We ran DFT (r2SCAN) on trigonal Co2PaCeP2 (space group P-3m1, trigonal) and found that its electrons per atom (filled shells, Ce 5d) is 2.4, its band centre from the Fermi level (filled shells, Ce 5d) is -2.74 eV, its electrons per atom (filled shells, Ce 4f) is 1.1, its band centre from the Fermi level (filled shells, Ce 4f) is -0.66 eV, its electrons per atom (filled shells, Pa 6d) is 3.3 and its electrons per atom (filled shells, Pa 5f) is 1.7.
When rhombohedral PuPa3K4Te8 (space group R-3m, rhombohedral) is calculated with r²SCAN+rVV10, the electrons per atom (filled shells, K 3p) is 6.0, the band centre from the Fermi level (filled shells, K 3p) is -15.17 eV, the electrons per atom (filled shells, Pa 6d) is 2.5, the electrons per atom (filled shells, Pa 5f) is 1.9, the band centre from the Fermi level (filled shells, Pa 5f) is -0.75 eV and the electrons per atom (filled shells, Pu 6d) is 1.9.
We ran DFT (r2SCAN) on rhombohedral Ga4IrRu2Sr (space group R-3m, rhombohedral) and found that its electrons per atom (filled shells, Ru 4d) is 7.5, its band centre from the Fermi level (filled shells, Ru 4d) is -1.95 eV, its electrons per atom (filled shells, Ir 5d) is 8.1, its band centre from the Fermi level (filled shells, Ir 5d) is -3.09 eV, its electrons per atom (filled shells, Ga 4s) is 1.1 and its band centre from the Fermi level (filled shells, Ga 4s) is -6.84 eV.
We ran DFT (r2SCAN) on orthorhombic GaAu2 (space group Cmc21, orthorhombic) and found that its electrons per atom (filled shells, Au 5d) is 9.6, its band centre from the Fermi level (filled shells, Au 5d) is -5.11 eV, its electrons per atom (filled shells, Ga 4s) is 1.4, its band centre from the Fermi level (filled shells, Ga 4s) is -7.02 eV, its electrons per atom (filled shells, Ga 4p) is 2.4 and its band centre from the Fermi level (filled shells, Ga 4p) is -4.45 eV.
We ran DFT (r2SCAN) on monoclinic Al4HgO7 (space group C2/c, monoclinic) and found that its electrons per atom (filled shells, Hg 5d) is 9.9, its band centre from the valence band top (filled shells, Hg 5d) is -4.44 eV, its electrons per atom (filled shells, Al 3p) is 0.7, its band centre from the valence band top (filled shells, Al 3p) is -3.63 eV, its electrons per atom (filled shells, O 2p) is 5.2 and its band centre from the valence band top (filled shells, O 2p) is -2.64 eV.
We ran DFT (r2SCAN) on trigonal VTaBaO6 (space group P3, trigonal) and found that its electrons per atom (filled shells, O 2p) is 4.9 and its band centre from the valence band top (filled shells, O 2p) is -2.01 eV.
We ran DFT (r2SCAN) on tetragonal Pd8Ge (space group I4/mmm, tetragonal) and found that its electrons per atom (filled shells, Pd 4d) is 9.3, its band centre from the Fermi level (filled shells, Pd 4d) is -2.62 eV, its electrons per atom (filled shells, Ge 4s) is 1.4, its band centre from the Fermi level (filled shells, Ge 4s) is -9.12 eV, its electrons per atom (filled shells, Ge 4p) is 2.5 and its band centre from the Fermi level (filled shells, Ge 4p) is -4.38 eV.
When tetragonal YCsSe4 (space group P4/nbm, tetragonal) is calculated with r²SCAN+rVV10, the electrons per atom (filled shells, Cs 5p) is 6.0, the band centre from the valence band top (filled shells, Cs 5p) is -9.19 eV, the electrons per atom (filled shells, Y 4d) is 1.8, the electrons per atom (filled shells, Se 4p) is 4.5 and the band centre from the valence band top (filled shells, Se 4p) is -3.20 eV.